DFT results

1. ZrGeSb (P4/nmm), neutral Zr interstitial, 24-atom cell, from the pure elements: GGA-PBEsol defect formation energy 2.1 eV
2. arsenic tritelluride (C2/m), neutral Te interstitial, Te-rich case, periodic cell with 30 atoms: optB88-vdW (remark: doubtful: it includes the strain energy of another functional's geometry) defect formation energy 3.5 eV